formula  space group  functional  refractive index at 589 nm (at 48° from a)  refractive index at 589 nm (at 22° from c)  refractive index at 589 nm (at 42° from b)
VBiCaO5  P-1, no. 2  r²SCAN shifted to the HSE06 gap  2.12  2.15  2.20